Calculated properties

rev-vdW-DF2 gives an ordered monolayer of the amine C6H7N (R-NH2 → RNH2*, R = phenyl) on adsorbate-free ZrN(100) (packing density 4.77 molecules/nm², 2 per supercell) (remark: this kind of calculation missed its lab check; such tilts were far too large) an average tail tilt angle from the surface normal of 31 deg.
r²SCAN-D4//ωB97X-D3(BJ) predicts that the gas-phase protolysis Ni(tmeda)Cl2 + CH3CH(CH3)OH → Ni(CH3CH(CH3)O)(tmeda)Cl + HCl (tmeda: tetramethylethylenediamine) (remark: the same calculation in ωB97M-V missed its lab check on transition metals' reaction enthalpies) has a ΔHr(T = 298 K) of 90.5 kJ mol⁻¹.